First-principles data

gamma-Ba$_{4}$Ta$_{2}$O$_{9}$ (space group P6$_{3}$/m, #176), wavelength: 589
functional: HSE06 with independent particles
α at 589 nm based on the HSE06 electronic structure: 0 per μm
ion-clamped IPA dielectric constant computed on HSE06 bands: 3.51
Abbe number from the HSE06 band structure: 41.7

Bi$_{6}$TiO$_{8}$(PO$_{4}$)$_{2}$ (space group C2, #5), wavelength: 589
functional: HSE06 with independent particles
α at 589 nm based on the HSE06 electronic structure: 0 per μm
ion-clamped IPA dielectric constant computed on HSE06 bands: 4.41
Abbe number from the HSE06 band structure: 26.9

Ba3In4O9 (space group R32), wavelength: 589
functional: HSE06 with independent particles
α at 589 nm based on the HSE06 electronic structure: 0 per μm
ion-clamped IPA dielectric constant computed on HSE06 bands: 3.83
Abbe number from the HSE06 band structure: 29.5

ZnAl$_{4}$As$_{4}$Se (space group R3m, #160), wavelength: 589
functional: HSE06 with independent particles
α at 589 nm based on the HSE06 electronic structure: 0 per μm
ion-clamped IPA dielectric constant computed on HSE06 bands: 7.36

alpha-Ga2O3 (space group R-3c), wavelength: 589
functional: HSE06 with independent particles
α at 589 nm based on the HSE06 electronic structure: 0 per μm
ion-clamped IPA dielectric constant computed on HSE06 bands: 3.56
Abbe number from the HSE06 band structure: 51.6
observed: electronic permittivity = 3.69 (α, corundum)

inverse perovskite Sr$_{3}$GeO (space group Pnma, #62), wavelength: 589
functional: HSE06 with independent particles
α at 589 nm based on the HSE06 electronic structure: 22.83 per μm
ion-clamped IPA dielectric constant computed on HSE06 bands: 10.60

Ca$_{3}$SbBO$_{3}$ (space group P6$_{3}$/mmc, #194), wavelength: 589
functional: HSE06 with independent particles
α at 589 nm based on the HSE06 electronic structure: 0 per μm
ion-clamped IPA dielectric constant computed on HSE06 bands: 4.92
Abbe number from the HSE06 band structure: 8.2